a-In–Ga–Zn–O with cation ratio In:Ga:Zn = 1:2:1, Ga atom (bonded to 5 O at 1.88 to 2.01 Å), quenched structure 5, no defects by LAK on r²SCAN geometries (remark: such values missed their lab check; a learned potential made the glass) => C_Q (e²qQ/h) of ⁷¹Ga 20.1 MHz
am-InGaZnO4, Ga atom (bonded to 4 O; 3.91 Å from the defect) at an O vacancy with one H 3.4 Å away (charge -1; as H on metal; the missing O was bonded to 3 In and 1 Ga; the metals nearest to the vacant site are Ga at 1.5 Å, Zn at 1.9 Å, Ga at 2.2 Å, Zn at 3.2 Å and Ga at 3.3 Å) by HSE06 on r²SCAN geometries (remark: such values missed their lab check; a learned potential made the glass; metals trap two of the electrons, and in HSE06 such forms are almost never as stable as charge +1) => C_Q (e²qQ/h) of ⁷¹Ga 22.5 MHz
amorphous Ga-Zn oxide (Ga:Zn = 2:1), Ga atom (bonded to 4 O; to 5 O without the defect; 3.10 Å from the defect) at interstitial H (charge +1; as a hydroxyl; nearest metals Ga at 2.4 Å, Zn at 2.5 Å, Zn at 2.6 Å, Ga at 2.7 Å and Ga at 3.0 Å) by HSE06 on r²SCAN geometries (remark: such values missed their lab check; a learned potential made the glass; includes a lasting rearrangement of the glass) => C_Q (e²qQ/h) of ⁷¹Ga -12.3 MHz
am-Ga2O3, Ga atom (bonded to 4 O at 1.85 to 1.87 Å), quenched structure 6, no defects by r²SCAN with semicore states (remark: such values missed their lab check; a learned potential made the glass; the sign means little, as η is near 1) => C_Q (e²qQ/h) of ⁷¹Ga -20.3 MHz
amorphous ternary oxide containing gallium and zinc in a mole ratio of 1 to 2, Ga atom (with a share of the trapped electrons; neighbours O at 1.83, 1.90 and 1.91 Å; nearest metal Ga at 2.48 Å; 1.43 Å from the defect) at an O vacancy (charge 0; the missing O was bonded to 3 Ga; nearest metals Ga at 1.4 Å, Ga at 1.7 Å, Ga at 2.4 Å, Zn at 3.4 Å and Zn at 3.7 Å) by LAK on r²SCAN geometries (remark: such values missed their lab check; a learned potential made the glass; includes a lasting rearrangement of the glass) => C_Q (e²qQ/h) of ⁷¹Ga -26.1 MHz, asymmetry η_Q of the quadrupole coupling tensor 0.54
amorphous ternary oxide containing indium and gallium in a mole ratio of 1 to 2, Ga atom (bonded to 4 O; 2.00 Å from the defect) at an O vacancy holding one H (charge -1; as H on metal; the missing O was bonded to 3 Ga; nearest metals Ga at 2.0 Å, Ga at 2.0 Å, Ga at 2.6 Å, In at 3.2 Å and Ga at 3.3 Å) by LAK on r²SCAN geometries (remark: such values missed their lab check; a learned potential made the glass; metals trap two of the electrons, and in HSE06 such forms are almost never as stable as charge +1) => C_Q (e²qQ/h) of ⁷¹Ga 32.7 MHz
amorphous In-Ga oxide (In:Ga = 1:5), Ga atom (bonded to 4 O; to 5 O without the defect; 2.26 Å from the defect) at an O vacancy (charge +2; the missing O was bonded to 3 Ga; nearest metals Ga at 2.2 Å, Ga at 2.3 Å, Ga at 2.3 Å, Ga at 3.4 Å and In at 3.4 Å) by HSE06 on r²SCAN geometries (remark: such values missed their lab check; a learned potential made the glass) => C_Q (e²qQ/h) of ⁷¹Ga 17.8 MHz
a-In–Ga–Zn–O with cation ratio In:Ga:Zn = 3:2:1, Ga atom (bonded to 4 O; 2.91 Å from the defect) at an O vacancy holding two H (charge 0; as two H on metals; the missing O was bonded to 2 In and 1 Ga; nearest metals Ga at 2.0 Å, In at 2.0 Å, In at 2.2 Å, Ga at 3.2 Å and Ga at 3.4 Å) by r²SCAN (remark: such values missed their lab check; a learned potential made the glass) => C_Q (e²qQ/h) of ⁷¹Ga 23.5 MHz, asymmetry η_Q of the quadrupole coupling tensor 0.86
amorphous In-Ga oxide (In:Ga = 1:1), Ga atom (neighbours O at 1.83, 1.86, 1.86 and 1.89 Å; nearest metal Ga at 3.16 Å; 3.61 Å from the defect) at interstitial H (charge +1; as a hydroxyl; nearest metals Ga at 2.5 Å, In at 2.7 Å, In at 2.7 Å, Ga at 2.8 Å and In at 3.1 Å) by HSE06 on r²SCAN geometries (remark: such values missed their lab check; a learned potential made the glass) => C_Q (e²qQ/h) of ⁷¹Ga -16.6 MHz, asymmetry η_Q of the quadrupole coupling tensor 0.62
amorphous ternary oxide containing indium and gallium in a mole ratio of 2 to 1, Ga atom (bonded to 4 O; 2.59 Å from the defect) at interstitial H (charge +1; as a hydroxyl; nearest metals Ga at 2.3 Å, In at 2.4 Å, Ga at 2.6 Å, In at 3.0 Å and In at 3.4 Å) by HSE06 on r²SCAN geometries (remark: such values missed their lab check; a learned potential made the glass) => C_Q (e²qQ/h) of ⁷¹Ga 10.5 MHz
amorphous In-Ga-Zn oxide (In:Ga:Zn = 4:1:1), Ga atom (neighbours O at 1.82, 1.83, 1.84 and 1.98 Å; nearest metal Ga at 3.11 Å; 2.52 Å from the defect) at interstitial H (charge +1; as a hydroxyl; nearest metals Zn at 2.4 Å, Ga at 2.5 Å, In at 2.6 Å, In at 2.8 Å and In at 2.9 Å) by HSE06 on r²SCAN geometries (remark: such values missed their lab check; a learned potential made the glass) => C_Q (e²qQ/h) of ⁷¹Ga 28.5 MHz, asymmetry η_Q of the quadrupole coupling tensor 0.34
amorphous ternary oxide containing gallium and zinc in a mole ratio of 1 to 1, Ga atom (bonded to 4 O; 3.92 Å from the defect) at interstitial H (charge -1; as a hydroxyl; nearest metals Zn at 2.4 Å, Zn at 2.4 Å, Zn at 2.6 Å, Zn at 2.7 Å and Zn at 3.2 Å) by r²SCAN (remark: such values missed their lab check; a learned potential made the glass; metals trap two of the electrons; includes a lasting rearrangement of the glass) => C_Q (e²qQ/h) of ⁷¹Ga -9.6 MHz, asymmetry η_Q of the quadrupole coupling tensor 0.74